We ran r2SCAN+rVV10 on UCl4F [I4/m] and found that its nearest-neighbour U–F distance is 2.23 Å and its nearest-neighbour U–Cl distance is 2.47 Å.
We ran r2SCAN+rVV10 on CeBr$_8$ [C2/c, No. 15] and found that its distance between nearest bromine atoms is 2.54 Å and its nearest-neighbour Ce–Br distance is 2.65 Å.
When Fr2Li2SiO4 [P-1] is calculated with r2SCAN, the nearest-neighbour Si–O distance is 1.62 Å, the nearest-neighbour Li–O distance is 1.89 Å, the nearest-neighbour Fr–O distance is 2.94 Å and the nearest-neighbour Fr–Li distance is 3.04 Å.
When Al$_4$Pt$_2$La$_3$ [C2/m, No. 12] is calculated with r2SCAN, the nearest-neighbour Pt–Al distance is 2.50 Å, the nearest-neighbour La–Pt distance is 3.07 Å and the nearest-neighbour La–Al distance is 3.25 Å.
We ran r2SCAN on AlCuF$_5$ [Immm, No. 71] and found that its nearest-neighbour Al–F distance is 1.77 Å and its nearest-neighbour Cu–F distance is 1.84 Å.
When C$_{16}$H$_{17}$ClO$_2$Sn [Cc, No. 9] is calculated with r2SCAN+rVV10, the nearest-neighbour H–C distance is 1.08 Å, the nearest-neighbour C–O distance is 1.25 Å, the distance between nearest carbon atoms is 1.39 Å, the nearest-neighbour C–Cl distance is 1.78 Å and the nearest-neighbour Sn–C distance is 2.12 Å.
We ran r2SCAN+rVV10 on PmNdNa$_2$Te$_4$ [P2/m, No. 10] and found that its nearest-neighbour Pm–Te distance is 3.16 Å, its nearest-neighbour Nd–Te distance is 3.17 Å and its nearest-neighbour Na–Te distance is 3.22 Å.
We ran r2SCAN+U on ludwigite-type MgFe$_2$O$_5$B and found that its nearest-neighbour B–O distance is 1.37 Å, its nearest-neighbour Mg–O distance is 1.98 Å and its nearest-neighbour Fe–O distance is 2.00 Å.
When Co$_2$PbTlBr$_8$ [R$\bar{3}$, No. 148] is calculated with r2SCAN+U+rVV10, the nearest-neighbour Co–Br distance is 2.35 Å, the nearest-neighbour Pb–Br distance is 2.93 Å and the nearest-neighbour Tl–Br distance is 3.66 Å.
When Tl2Ra2Cu2HgO8 [I4mm] is calculated with r2SCAN+U, the nearest-neighbour Cu–O distance is 1.96 Å, the nearest-neighbour Tl–O distance is 1.98 Å, the nearest-neighbour Hg–O distance is 2.07 Å and the nearest-neighbour Ra–O distance is 2.67 Å.
When CeRbTeSe [R3m, No. 160] is calculated with r2SCAN+rVV10, the nearest-neighbour Ce–Se distance is 3.02 Å, the nearest-neighbour Ce–Te distance is 3.20 Å and the nearest-neighbour Rb–Se distance is 3.50 Å.
When Ca2Mg15In2 [R-3m] is calculated with r2SCAN, the distance between nearest magnesium atoms is 2.97 Å, the distance between nearest indium atoms is 3.05 Å and the nearest-neighbour Ca–In distance is 3.49 Å.
We ran r2SCAN on Ca2Ni4Ga3Si [P-4m2] and found that its nearest-neighbour Ni–Ga distance is 2.36 Å, its nearest-neighbour Ni–Si distance is 2.36 Å and its nearest-neighbour Ca–Ga distance is 3.11 Å.
We ran r2SCAN+rVV10 on C32H32CuN2O10 [P-1] and found that its nearest-neighbour H–O distance is 0.98 Å, its nearest-neighbour H–C distance is 1.08 Å, its nearest-neighbour C–O distance is 1.23 Å, its distance between nearest carbon atoms is 1.34 Å, its nearest-neighbour N–C distance is 1.34 Å and its nearest-neighbour Cu–O distance is 1.96 Å.
When Ag$_2$Pd [I4/mmm, No. 139] is calculated with r2SCAN, the nearest-neighbour Pd–Ag distance is 2.81 Å.
We ran r2SCAN+rVV10 on ZnBr$_2$·2H$_2$O [Immm, No. 71] and found that its nearest-neighbour O–H distance is 0.97 Å, its nearest-neighbour Zn–O distance is 2.07 Å, its nearest-neighbour H–Br distance is 2.36 Å and its nearest-neighbour Zn–Br distance is 2.39 Å.